Simulation summary

Crystal & Symmetry & System & Method & Remark & Result \\
\hline
Cu₂HgI₄ & P4̄2m, no. 111 & indium at the mercury position (In_Hg), 1/4 substitution & r²SCAN+D4 & - & total spin moment per cell 0.926 μB; maximum local spin moment 0.228 μB \\
Sr2InSbO6 & C2/m & neutral Sr vacancy, 30-atom cell & GGA-PBEsol & - & total spin moment per cell 1.959 μB; maximum local spin moment 0.207 μB \\
ilmenite-type ZnGeO₃ & - & sodium at the germanium position (Na_Ge), 1/8 substitution & r²SCAN & - & total spin moment per cell 3 μB; maximum local spin moment 0.440 μB \\
Ge₂MnSe₄ & R3̄m, no. 166 & tantalum at the manganese position (Ta_Mn), 1/4 substitution & HISS & - & total spin moment per cell 12.54 μB; maximum local spin moment 4.426 μB \\
Ca2PtO4 & Cmmm & neutral Ca vacancy, 28-atom cell & LDA & doubtful: the moment doesn't fit the electron count, so bands are partly filled on this k-mesh & total spin moment per cell 0.504 μB; maximum local spin moment 0.053 μB \\
ScIn5CN5 & P1 & far pair & GGA-PBEsol & doubtful: the moment doesn't fit the electron count, so bands are partly filled on this k-mesh & total spin moment per cell 1.443 μB; maximum local spin moment 0.507 μB \\
tetragonal perovskite SnTiO3 & P4mm & Sb substituting for Sn, 1 in 8 & revTPSS & - & total spin moment per cell 0.999 μB; maximum local spin moment 0.137 μB \\
MgTiCu₄ & P4/mmm, no. 123 & neutral vacancy on the copper sublattice (V_Cu) (14-fold site), periodic cell with 24 atoms & PBEsol+SOC & doubtful & total spin moment per cell 2.106 μB \\
Pt2SSe2Te & P21 & P substituting for Se (next to 2 Pt and 1 Te), 6.25% P & r²SCAN+rVV10 & - & total spin moment per cell 1 μB; maximum local spin moment 0.227 μB \\
Fe₁₃Co₃ & P4/mmm, no. 123 & neutral vacancy on the iron sublattice (V_Fe) (site 1 of 4), periodic cell with 32 atoms & GGA-PBEsol & doubtful & total spin moment per cell 69.48 μB \\
RbSbS₂ & P1̄, no. 2 & chlorine at the sulfur position (Cl_S) (site 1 of 4), 1/16 substitution & EV93 & - & total spin moment per cell 1.012 μB; maximum local spin moment 0.316 μB \\
LuF3 & Pm-3m & neutral Lu interstitial, 32-atom cell & r²SCAN+D3(BJ)-ATM & - & total spin moment per cell 1 μB \\
MgY2S4 & Cmc21 & neutral Y vacancy (6-fold site), 28-atom cell & GGA-PBEsol & doubtful: the moment doesn't fit the electron count, so bands are partly filled on this k-mesh & total spin moment per cell 0.714 μB; maximum local spin moment 0.352 μB \\
Cs4Cl3Br & I4/mmm & neutral Cs vacancy (next to 2 Br and 4 Cl), 32-atom cell & HLE16 & - & total spin moment per cell 1.019 μB; maximum local spin moment 0.183 μB \\
GaPSe₄ & P4̄2c, no. 112 & tin at the gallium position (Sn_Ga), 1/4 substitution & TM & - & total spin moment per cell 0.998 μB; maximum local spin moment 0.160 μB \\
InGeS3 & - & Zn substituting for In in a sheet, 1 in 8 & GGA-PBEsol & - & total spin moment per cell 0.985 μB; maximum local spin moment 0.046 μB \\